DFT results

monoclinic Hg2Cd3S2Te3 in Cm by PET-OMat-S (machine-learned potential) → lowest zone-center optical phonon frequency (negative if imaginary) 21.29 1/cm
trigonal LiCsTeCl6 in P312, (11-20) surface plane, 9.9-Å-thick slab by DFT (PBEsol) → VBM depth below vacuum 6.29 eV
rhombohedral zinc germanium dinitride (ZnGeN2) in R3m, neutral antisite Ge on the Zn sublattice (GeZn), supercell of 28 atoms by r2SCAN meta-GGA → average nearest-neighbor outward relaxation at the defect site -0.104 angstrom, largest displacement magnitude among host-lattice atoms 0.107 angstrom
monoclinic Al2GaPSb2 in Cm by PET-OMAD-S+D3(BJ) (machine-learned potential) → arithmetic mean of the Voigt and Reuss shear moduli 31.35 GPa, Young's modulus (Voigt–Reuss–Hill average) 80.77 GPa, ν (Hill average) 0.288, estimated Vickers hardness (empirical correlation) 4.734 GPa, polycrystalline longitudinal elastic wave velocity v_l 4.873 km s⁻¹, transverse elastic wave velocity in the polycrystal 2.659 km s⁻¹
rhombohedral Sn3Te4 in R-3m, As incorporated on the Sn sublattice (AsSn) (site 2 of 2), 1/12 substitution by HSE06 hybrid DFT (remark: doubtful: it includes the strain energy of another functional's geometry) → substitution energy E_sub 0.69 eV
monoclinic W2P3 in C2/m by rev-vdW-DF2 → electronic density of states near the Fermi level (within about 0.4 eV) 0.356 states/eV per atom
trigonal KRb2At3 in P-3m1 by PET-MAD-S 1.6 (machine-learned potential) → bulk modulus 9 GPa
cubic Ni4RhNb in F-43m, Co incorporated on the Rh sublattice (CoRh), 1/4 substitution by BEEF-vdW → electronic density of states near the Fermi level (within about 0.4 eV) 1.189 states/eV per atom, spin polarization near E_F -21.85 %, M_tot per cell 5.246 μ_B, largest atomic spin magnetic moment 1.651 μ_B
tetragonal SnTiBa2O6 in P4/mmm by HSE06 hybrid DFT → bulk modulus 178 GPa
rhombohedral NiBaGe2 in R-3m, (11-20) surface plane, 8.1-Å-thick slab by DFT-LDA → electronic density of states near the Fermi level (within about 0.2 eV) 0.664 states/eV per atom
monoclinic ordered Mg0.75Hg0.25Se in Cm by r²SCAN+D4 → computed band gap 1.16 eV
trigonal Cu5Ni in P-3m1 by DFT-LDA → electronic density of states near the Fermi level (within about 0.2 eV) 0.451 states/eV per atom, spin polarization near E_F -5.81 %, largest atomic spin magnetic moment 0.134 μ_B
trigonal PtTiS4 in P-3m1, neutral S vacancy defect (VS) (site 1 of 4), supercell of 36 atoms by r²SCAN+D3(BJ) → average nearest-neighbor outward relaxation at the defect site 0.343 angstrom, largest displacement magnitude among host-lattice atoms 0.362 angstrom
L12 Rh3Ti, In incorporated on the Ti sublattice (InTi), 1/8 substitution by r2SCAN meta-GGA → electronic density of states near the Fermi level (within about 0.4 eV) 0.830 states/eV per atom
orthorhombic Mn2YPN in Cmcm, (100) surface plane, 3.6-Å-thick slab by DFT-LDA → work function Φ 3.53 eV
rhombohedral Mn3Sb2 in R-3m by SevenNet-l3i5 (machine-learned potential) → lowest zone-center optical phonon frequency (negative if imaginary) 92.40 1/cm